We ran r2SCAN+U on Rb₇Mn₂F₁₁ (space group I4/mmm) and found that its maximum local magnetic moment is 4.21 μB, its saturation magnetisation μ_0M_s is 0.00 T and its energy of the lowest non-ferromagnetic order relative to the ferromagnetic state is -28 meV per magnetic atom.
When EuHO (space group P4/nmm) is calculated with r2SCAN+rVV10, the maximum local magnetic moment is 6.00 μB, the saturation magnetisation μ_0M_s is 1.64 T, the abs(P(EF)) is 99 % and the energy of the lowest non-ferromagnetic order relative to the ferromagnetic state is 15 meV per magnetic atom.
When Gd3GaBr3 (space group Pm-3m) is calculated with DFT (r2SCAN), the maximum local magnetic moment is 7.08 μB, the saturation magnetisation μ_0M_s is 0.00 T, the abs(P(EF)) is 0.0 % and the energy of the lowest non-ferromagnetic order relative to the ferromagnetic state is -32 meV per magnetic atom.
We ran DFT (r2SCAN) on LaMn₂B₆ (space group Immm) and found that its maximum local magnetic moment is 2.22 μB, its saturation magnetisation μ_0M_s is 0.00 T, its abs(P(EF)) is 0.0 % and its energy of the lowest non-ferromagnetic order relative to the ferromagnetic state is -130 meV per magnetic atom.
When Fe₂Mo₃O₁₂ (space group Imm2) is calculated with r2SCAN+U, the maximum local magnetic moment is 4.01 μB, the saturation magnetisation μ_0M_s is 0.00 T and the energy of the lowest non-ferromagnetic order relative to the ferromagnetic state is -4 meV per magnetic atom. Experiment gives Fe2Mo3O12 (monoclinic, P21/c) an ordered moment of 4.34 μB (for Fe, 2 K, average over the Fe sites, powder neutron diffraction).
We ran DFT (r2SCAN) on Rb3CeF6 (space group Fm-3m) and found that its maximum local magnetic moment is 0.93 μB, its saturation magnetisation μ_0M_s is 0.05 T and its energy of the lowest non-ferromagnetic order relative to the ferromagnetic state is 0.0 meV per magnetic atom.
When KNaFeO3 (space group C2/c) is calculated with r2SCAN+U, the maximum local magnetic moment is 3.10 μB, the saturation magnetisation μ_0M_s is 0.00 T and the energy of the lowest non-ferromagnetic order relative to the ferromagnetic state is -49 meV per magnetic atom.
We ran r2SCAN+rVV10 on CsReCl4 (space group I4/mcm) and found that its maximum local magnetic moment is 2.34 μB, its saturation magnetisation μ_0M_s is 0.00 T and its energy of the lowest non-ferromagnetic order relative to the ferromagnetic state is -53 meV per magnetic atom.